First-principles data

an unsupported 6-cation-layer Hf0.5Zr0.5O2 (-111) slab cleaved from the monoclinic P21/c phase (Hf and Zr in alternate planes, bare, doped with 1 Si for Hf per 44 Å² cell, dopants in the middle layers) was studied in LDA on r²SCAN+rVV10 geometries (remark: not checked against measurements), where its solution energy (taking up α-cristobalite and giving off monoclinic HfO2) equals 1.948 eV per Si and its magnitude of the change on doping in the vacuum-level step equals 0.39 eV.
Within one-shot HSE06 on r²SCAN+rVV10 orbitals and geometries, a freestanding (100)-oriented HfO2 thin film 6 cation layers thick, cut from the ferroelectric orthorhombic Pca2_1 phase (polar axis c, 1×2 cell, bare, doped with 1 Si for Hf per 51 Å² cell, dopants in the outermost cation layer) (remark: not checked against measurements; the doped film is only metastable) is found to have a solution energy (taking up α-cristobalite and giving off monoclinic HfO2) of 0.201 eV per Si.